[LAK on r2SCAN geometries] amorphous indium-gallium oxide (1:5 In:Ga), O atom (neighbours Ga at 1.91 Å (which has 4 O), Ga at 1.92 Å (4 O), In at 2.12 Å (5 O); 1.93 Å from the defect) at an O vacancy (charge +1; the missing O was bonded to 1 In and 2 Ga; nearest metals Ga at 1.6 Å, Ga at 1.7 Å, In at 2.6 Å, Ga at 3.3 Å and In at 3.7 Å) (remark: a learned potential made the glass; this form is never the stable one in HSE06): s-channel spin population in the atom's projector augmented-wave sphere = 0.009 electrons, np↑ − np↓ within the atomic PAW sphere = 0.049 electrons
[LAK on r2SCAN geometries] amorphous indium-gallium oxide (3:1 In:Ga), Ga atom (neighbours O at 1.81, 1.83 and 1.89 Å; nearest metal In at 2.97 Å; 1.86 Å from the defect) with the most spin in its sphere at an O vacancy (charge +1; the missing O was bonded to 3 In and 1 Ga; nearest metals Ga at 1.9 Å, In at 2.1 Å, In at 2.4 Å, In at 2.5 Å and In at 3.7 Å) (remark: a learned potential made the glass; this form is never the stable one in HSE06): s-channel spin population in the atom's projector augmented-wave sphere = 0.054 electrons, np↑ − np↓ within the atomic PAW sphere = 0.074 electrons, d-orbital spin population in the atom's PAW sphere = 0.012 electrons
[HSE06 on r2SCAN geometries] amorphous gallium-zinc oxide (1:1 Ga:Zn), O atom (neighbours Ga at 1.83 Å (which has 3 O), Ga at 2.01 Å (5 O), Ga at 2.01 Å (5 O); 2.84 Å from the defect) at an O vacancy (charge +1; the missing O was bonded to 1 Ga and 2 Zn; nearest metals Ga at 1.6 Å, Zn at 1.8 Å, Zn at 2.3 Å, Ga at 3.1 Å and Ga at 3.5 Å) (remark: a learned potential made the glass; this form is never the stable one in HSE06): s-channel spin population in the atom's projector augmented-wave sphere = 0.003 electrons, np↑ − np↓ within the atomic PAW sphere = 0.046 electrons
[r2SCAN] amorphous InGaZnO4 quenched at 3 K/ps, In atom (neighbours O at 2.09, 2.11, 2.13, 2.18 and 2.23 Å; nearest metal Zn at 2.97 Å; 2.16 Å from the defect) at an O vacancy holding one H (charge 0; as H on metal; the missing O was bonded to 3 In; nearest metals In at 2.1 Å, In at 2.1 Å, In at 2.2 Å, Zn at 2.9 Å and Ga at 3.5 Å) (remark: a learned potential made the glass; it may ionize in a larger cell; this form is never the stable one in HSE06): s-channel spin population in the atom's projector augmented-wave sphere = 0.031 electrons, np↑ − np↓ within the atomic PAW sphere = 0.028 electrons, d-orbital spin population in the atom's PAW sphere = 0.007 electrons